- SnTaVS$_6$ in P312, #149: HSE12s computed E$_g$ 0.00 eV
- RuIrCo$_4$ in C2/m, #12: PBEsol+SOC density of states N(E) averaged over approximately E$_F$ ± 0.2 eV 1.456 states/eV per atom, largest local spin magnetic moment μ$_{spin}$ 1.827 μB, maximum absolute site-resolved orbital moment m$_{orb}$ 0.099 μB
- TaMo$_2$S$_3$Se$_3$ in Cm, #8, +1% biaxial strain in the (001) plane: rev-vdW-DF2 density of states N(E) averaged over approximately E$_F$ ± 0.2 eV 0.375 states/eV per atom, strain-induced change in total energy 1.269 meV/atom, average in-plane stress (σ$_{xx}$ + σ$_{yy}$)/2 (tensile > 0) 1.167 GPa
- NbCu$_3$ in Pm$\bar{3}$m, #221: DFT-HSE06 (remark: doubtful) largest local spin magnetic moment μ$_{spin}$ 1.516 μB
- Mo$_2$WVSe$_5$Te$_3$ in Pm, #6: r2SCAN+D3(BJ) mean atomic volume 22.3 Å^3/atom
- ScIn$_3$C$_3$ in P6$_3$/mmc, #194: DFT-HSE06 effective mass of electrons 0.14 m_0
- ordered Zn$_{0.5}$Cd$_{0.5}$Te in R3m, #160: DFT-r2SCAN mean atomic volume 31.8 Å^3/atom
- Ir3GaC in Pm-3m: MACE-MPA-0 (machine-learned potential) bulk elastic modulus 225 GPa